DFT results

formula, space group, case, method, ionization potential [eV], measured
rutile-type silica(001) surface, -, 4.0 Å thick, LDA, 7.21, SiO2 (amorphous): ionisation energy 9.4 eV
BN (boron nitride), Fmm2, "two-dimensional (2D) nanosheet, 3 monolayers", LDA, 6.00, -